Simulation summary

rev-vdW-DF2//r²SCAN+rVV10 predicts that the etch reaction CoF2(s) + HCl(g) → CoFCl(g) + HF(g) of bulk solid CoF2 (space group P42/mnm) (remark: only r2SCAN+rVV10 has a lab check's verdict) has a ΔE_rxn per atom removed (overall reaction) of 1.94 eV.
DD-r²SCAN predicts that sulfur replacing oxygen (S_O) in ordered Hf0.5Zr0.5O2 (space group Pc) (1Hf+2Zr-coordinated O site (mean 2.11 Å), net spin polarization 0 μB in the 0 charge state and 1 μB in the -1 charge state, 0 state taken in its metastable configuration) has an E(0/-1) - E_VBM of 5.71 eV and an E_CBM - E(0/-1) of 0.62 eV.
HSE06 gives F on O's site next to Ga on Sn's site in rutile SnO2 (space group P42/mnm) (in its lowest form at each charge) (remark: the supercell may bias an open shell's anisotropy; not checked against measurements) a lowest principal value of the force dipole tensor at defect charge q = +1, Fermi level at the top of the valence band (positive when it dilates the crystal) of -13.6 eV, an intermediate principal component of the defect elastic dipole in charge state +1, Fermi energy at the valence-band maximum, positive for a defect that expands the host of -3.7 eV and a largest principal value of the elastic dipole tensor in charge state +1 with the Fermi level at the VBM (positive for lattice expansion) of 7.7 eV.
ωB97X-D3(BJ) predicts that gaseous TaCl4(hfac) (name: tetrachloro(hexafluoroacetylacetonato)tantalum) has a Hirshfeld charge on Ta of 0.62 e, a least positive Hirshfeld partial charge among the chlorine atoms of -0.17 e, a most positive Cl net atomic charge by Hirshfeld partitioning of -0.10 e and a net Hirshfeld charge on the coordinated hfac of -0.08 e.
DD-RSH-CAM gives iron replacing indium (Fe_In) in ordered In0.25Al0.75As (space group P-43m) (ordered alloy) (remark: less sure for a partly filled d or f shell; this method missed its lab check) an E(0/-1) - E_VBM of 0.71 eV and an E_CBM - E(0/-1) of 1.54 eV.
rev-vdW-DF2 predicts that AlI3 on Al/Rh-terminated RhAl(110) with 3.0 preadsorbed CH2CHCH2 per nm² (surface cell area 1.01 nm²) (remark: this method missed its lab check on clean surfaces) has an adsorption energy, with more negative values meaning stronger binding of -2.36 eV.
HSE06 ΔSCF on r²SCAN+rVV10 geometries gives an O atom (in C2H3O2; bonded to C, and to Ti of the surface; one of 2 alike) of reacted acetic acid (split into C2H3O2 (on Ti) and H (on O)) on bare (110)-oriented surface of rutile-structured TiO2 (at a coverage of 0.87/nm²) (remark: other products may be lower) an O 1s binding energy (referenced to the vacuum level of the adsorbate-free surface, calibrated to one measured line) of 537.93 eV and a ΔE_B(O 1s) relative to the substrate line of 1.78 eV.
r²SCAN+rVV10 gives the band of the antisymmetric Mo-B stretch of B bonded to four Mo (mixed with the antisymmetric stretch of H bonded to B and Mo; one mode per cell) at the reacting site after the step BH3 → BH2* + H* on bare Mo(110) (1.1 nm² cell) (remark: such values missed their lab check in r2SCAN+rVV10; the product may have lower forms) a harmonic frequency of 403 cm⁻¹ and a harmonic vibrational frequency upon H-to-D isotopic substitution of 330 cm⁻¹.
r²SCAN ΔSCF on r²SCAN+rVV10 geometries gives an N atom (bonded to 2 C and Ta, and to Si of the surface; N-C 1.49 to 1.50 Å, N-Ta 2.38 Å, N-surface Si 1.85 Å) of intact adsorbed Ta(NMe2)5 on bare (0001) face of beta-Si3N4 (at a coverage of 0.67/nm²) (remark: not checked against measurements; the surface is metastable, as it has a lower form; at best metastable, as a reacted form is lower) a N 1s binding energy shift with respect to N bonded to 2 C and Ta in gaseous pentakis(dimethylamido)tantalum, average of 5 such atoms of 2.01 eV, an initial-state component of the N 1s core-level shift (CLS) with respect to N bonded to 2 C and Ta in the free Ta(NMe2)5 molecule, averaged over the 5 such atoms of 3.05 eV and a final-state contribution to the N 1s core-level shift vs. N bonded to 2 C and Ta in gas-phase Ta(NMe2)5, averaged over 5 such atoms of -1.04 eV.
r²SCAN on HSE06 geometries predicts that rhodium replacing hafnium (Rh_Hf) in monoclinic HfO2 (space group P2_1/c) (charge 0, spin 1/2, about C1 symmetry, nucleus: Rh with 6 O at 1.91 to 2.17 Å, part of the defect and with the most spin) (remark: transition-metal guests' couplings missed their lab check; the orbital term is left out, and may be large) has an A_iso(¹⁰³Rh) of 42.1 MHz and an anisotropic ¹⁰³Rh hyperfine constant b (A∥ = a + 2b) of 17.6 MHz.
LAK ΔSCF on r²SCAN geometries gives an O atom (bonded to 1 Si at 1.66 Å and 3 W at 2.12 to 2.34 Å; 2.8 Å from the defect's centre; 1.5 Å outside the electrode's outer plane) at interstitial O (1.2 Å outside the electrode's outer plane) in a stack of W(110)/a-SiO2/W(110) stack with 1.8 extra O atoms per nm² (remark: atoms' shifts narrowly missed their lab check; one small model of the interface; the stack has a lower, rebuilt form; the shift's zero is unsure by a few tenths of an eV) an O 1s XPS chemical shift from the mean binding energy 3–5.5 Å from the metal electrode in defect-free amorphous SiO2 of -0.78 eV.
r²SCAN gives an O atom (bonded to 1 Ga and 2 Zn; 2.69 Å from the defect) at an O vacancy (charge +2; the missing O was bonded to 2 Ga and 1 Zn; nearest metals Ga at 1.9 Å, Zn at 2.2 Å, Zn at 3.3 Å, Zn at 3.5 Å and Zn at 3.5 Å) in a-GaZnO (Ga:Zn = 1:5) (remark: not checked against measurements; a learned potential made the glass; includes a lasting rearrangement of the glass; without the cell's charged background, about 0.2 eV higher per unit of positive charge; with the core hole its sign may differ) an O 1s binding energy shift without final-state effects, relative to the O average in the defect-free film of -0.12 eV and a change in the atom's initial-state O 1s binding energy on introducing the defect of 0.51 eV.
r²SCAN gives a rhenium interstitial (Re_i) in NbN (space group P-6m2) (remark: not checked against measurements) an E_sol(Re) vs. bulk Re of 12.31 eV.
RPBE//r²SCAN+rVV10 predicts that the removal of one surface atom as AsBr3(g) on initially bare (110)-oriented GaAs after a surface uptake of 2.2 × 10¹⁴ HBr/cm² (1.35 nm² surface cell) (remark: not checked against measurements; an upper bound) has a removal energy of the most easily removed site found, with surface species providing any ligands of 3.79 eV.
PBE0-D3(BJ)/SMD//B3LYP-D4 predicts that the cleavage of the Si-N bond in Si(NH2)3-NH2 (a Si3N4 model cluster) by aqueous F⁻ (6 additional explicit water molecules, 1 M etchant, associative mechanism) (remark: this method missed its lab check; ωB97M-V's Si-N barriers are far below those from measured etch rates) has a Δ‡G at 25 °C (greatest increase from the reactants or any preceding local minimum) of 42.1 kJ/mol and a log10 k (Eyring, per bond, k in s⁻¹, 25 °C, 1 M etchant) of 5.4.
HSE06 gives a gallium–gallium defect pair (Ga_Si–Ga_Si) in 4H-SiC (minimum-energy configuration at every charge state) (remark: the spin is unsure; not checked against measurements) a ΔE_f (q = 0) at a hydrostatic volume change ΔV/V_0 = -1.5% of 186 meV, a ΔE_f (q = 0) at a hydrostatic volume change ΔV/V_0 = +1.5% of -183 meV, a change in defect formation energy at -2% biaxial strain in the (001) plane for charge state 0 of 263 meV, a change in defect formation energy at +2% biaxial strain in the (001) plane for charge state 0 of -308 meV, an E_form(ε = -1%) − E_form(ε = 0), uniaxial σ ∥ [100], q = 0, lowest-energy orientation of -72 meV and an E_form(ε = +1%) − E_form(ε = 0), uniaxial σ ∥ [100], q = 0, lowest-energy orientation of -129 meV.
HSE06 gives O-deficient site (V_O) with added H close to the a-HfO2/a-In2O3 interface (z = 0.0 Å into amorphous HfO2, with z = 0 at interface 1) (remark: one site in one model; the defect moves or rebonds away from this site; a lower structure may be missing; the passivant doesn't stay bonded at the defect; its depth differs with its charge; not checked against measurements) an energy change on passivation, atoms exchanged with H2 molecules, Fermi level at midgap of amorphous In2O3 (negative if exothermic) of -1.94 eV.
RPBE on r²SCAN geometries predicts that the recoil ejection of RuH from the surface of Ru(0001), with a full layer of H in fcc hollows (kick along the outward normal to the group RuH as a whole with ligands that it shared with its neighbours, which has 9 Ru-Ru, 2 Ru-H and 2 H-Ru bonds to the surface and whose Ru lies 1.04 Å below the highest atom, 1.01 nm² cell at 0 K) (remark: the same calculation in r2SCAN missed its lab check on differences between elements' cohesive energies) has an energy to remove a neutral RuH fragment to infinity without any relaxation of 7.74 eV.
DD-RSH-CAM gives an iron interstitial (Fe_i) in α-quartz GeO2 (remark: a lower state may be missing; less sure for a partly filled d or f shell; a charge may not be stable; the carriers may be the host's own; the host's gap may be too wide; this method missed its lab check) an E(+4/+3) - E_VBM of 0.14 eV and an E_CBM - E(+4/+3) of 8.24 eV.
rev-vdW-DF2 predicts that an ordered monolayer of the carboxylic acid C13H10O2 (R-COOH → RCOO* + ½ H2, R = biphenyl-4-yl) on bare RuAl(110) (3.99 molecules per nm², 2 per cell) (remark: r2SCAN+rVV10's magnetism here may be an artefact) has a number of adsorbate–surface bonds averaged over the molecules of 2 per molecule and a mean bond length between adsorbate O and surface Ru of 2.10 Å.
rev-vdW-DF2//r²SCAN+rVV10 predicts that the ligand transfer F* + AlCl(CH3)2 → Cl* + AlF(CH3)2, which hands Cl to the added Zn atom (originally bonded to 5 F) on (110) ZnF2 with one additional ZnF2 unit (1.65 nm² surface cell) (remark: r2SCAN+rVV10 missed its lab check on barriers; a higher saddle may lie on the way; the product has a lower form) has an E_a,overall (largest rise from any state to a later one, incl. desorption) of 1.82 eV.
RPBE//rev-vdW-DF2 predicts that H2O on the Al/Co-terminated (110) surface of CoAl at an initial O coverage of 13.2 atoms nm⁻² (surface cell area 0.91 nm²) (remark: the same calculation in rev-vdW-DF2 missed its lab check on clean surfaces; the surface itself rearranges; the layer rearranges into a higher form than its reference, and a lower one may exist; may include a further rebuilding of the surface) has an adsorption energy, with more negative values meaning stronger binding of -0.63 eV and a change in E_ads with respect to the pristine surface (positive = less strongly bound) of -0.51 eV.
HSE06 gives a nitrogen–aluminum defect pair (N_O–Al_In) in bixbyite In2O3 (space group Ia-3) (charge +2, spin 1/2, on the In site with 6 O at a mean 2.19 Å, about C1 symmetry, nucleus: Al with 4 O at 1.85 to 1.96 Å and 1 N at 1.91 Å, part of the defect, 1.91 Å from the atom with the most spin) (remark: the isotropic part lacks core polarization) an aluminum-27 A-tensor principal value closest to zero of -20.0 MHz, a ²⁷Al principal hyperfine constant A_ii (middle in magnitude) of -24.0 MHz and a largest-magnitude principal component of A(²⁷Al) of -24.3 MHz.
ωB97X-D3(BJ) gives gaseous NbF5(py) (name: pentafluoro(pyridine)niobium) a Hirshfeld charge on Nb of 1.02 e, a least positive Hirshfeld partial charge among the fluorine atoms of -0.27 e, a most positive F net atomic charge by Hirshfeld partitioning of -0.23 e and a Hirshfeld charge on the pyridine ligand of 0.27 e.
RPBE//r²SCAN+rVV10 predicts that the removal of one surface atom as CF(g) on diamond(111), with one H on each top C atom, after replacing 1.1 H per nm² by F (0.88 nm² cell) (remark: not checked against measurements; an upper bound) has a removal energy of the most easily removed site found, with surface species providing any ligands of 8.90 eV.
LAK with a full core hole on r²SCAN geometries gives an O atom (neighbours Zn at 1.91 Å (which has 4 O), In at 2.09 Å (5 O), In at 2.11 Å (5 O); 2.46 Å from the defect) at an O vacancy (charge 0; the missing O was bonded to 2 In and 1 Ga; nearest metals Ga at 1.5 Å, In at 1.7 Å, In at 2.5 Å, Ga at 2.8 Å and Zn at 3.1 Å) in amorphous In-Ga-Zn oxide (In:Ga:Zn = 2:3:1) (1 eV broadening, energy scale calibrated to ZnO's measured peak) (remark: not checked against measurements; a learned potential made the glass) a peak absorption cross section at the oxygen K edge (1st peak out of 5) of 1.14 Mb, an O K-edge absorption cross section at the 2nd of 5 peaks of 0.63 Mb, an O K-edge XAS peak height (absolute cross section, 3rd of 5 peaks) of 0.51 Mb, an absolute height of the 4th of 5 oxygen K-edge XAS peaks of 0.40 Mb and an absolute height of the 5th of 5 oxygen K-edge XAS peaks of 0.48 Mb.
HSE06 predicts that interstitial O near the interface of amorphous Al2O3 on amorphous In3GaZn2O8 (0.3 Å into the amorphous Al2O3 from interface 1, bonded to 3 Al at charge 0, bonded to 3 Al + 1 In at charge -2) (remark: one site in one model; the defect moves or rebonds away from this site; its depth differs with its charge) has a total spin magnetization in charge state -1 of 1 μB, a shortest bond length of the O atom, to Al, charge state -1 of 1.783 Å, an atomic charge of O in the intrinsic atomic orbital basis, charge state -1 of -0.90 e and a highest Hirshfeld atomic spin density, on O, q = -1 of 0.57 μB.
r²SCAN-D4/SMD//B3LYP-D4 gives the HF2⁻ etching of the Si-H bond of the SiH2(CH3)-H cluster (model for H-rich SiC or SiCO) in water (3 additional explicit waters, etchant concentration 1 mol/L, direct mechanism with no adduct formation, alternative to the lowest-energy path located) (remark: this method missed its lab check) a Δ‡G at 25 °C (greatest increase from the reactants or any preceding local minimum) of 79.9 kJ/mol.
r²SCAN predicts that a Zn atom (bonded to 4 O; 3.53 Å from the defect) at an O vacancy holding two H (charge 0; as two H on metals; the missing O was bonded to 4 In; nearest metals In at 2.2 Å, In at 2.3 Å, In at 2.4 Å, In at 2.8 Å and Zn at 3.0 Å) in amorphous indium gallium zinc oxide with an atomic ratio of In:Ga:Zn = 2:1:3 (remark: not checked against measurements; a learned potential made the glass; with the core hole its sign may differ) has a Zn 1s binding energy shift without final-state effects, relative to the Zn average in the defect-free film of -0.44 eV and a change in the atom's initial-state Zn 1s binding energy on introducing the defect of 0.05 eV.
r²SCAN gives calcium diffusing by the vacancy mechanism in MoP (space group P-6m2) (replacing molybdenum, with a molybdenum-site vacancy as its partner) (remark: this method missed its lab check; a structure wasn't relaxed in its final electronic state) an activation energy for diffusion with a frozen-in vacancy concentration of 3.71 eV.
r²SCAN gives an In atom (bonded to 5 O; to 6 O without the defect; 2.34 Å from the defect) at an O vacancy (charge +2; the missing O was bonded to 2 In and 2 Zn; nearest metals Zn at 2.3 Å, In at 2.3 Å, In at 2.3 Å, Zn at 2.8 Å and Zn at 3.2 Å) in amorphous In-Ga-Zn oxide (In:Ga:Zn = 1:1:2) (remark: such values missed their lab check, which had only other elements; a learned potential made the glass) a ¹¹⁵In nuclear quadrupole coupling constant (C_Q) of -226 MHz and an EFG tensor asymmetry of 0.62.
RPBE on r²SCAN geometries gives the recoil ejection of N from the surface of bare cubic TaN(100) (0.77 nm² cell at 0 K, topmost N with 5 N-Ta bonds to the surface, kick at 50° from the outward normal and a random open azimuth) (remark: not checked against measurements) a rigid dissociation energy for loss of neutral N (no atoms relaxed) of 7.07 eV.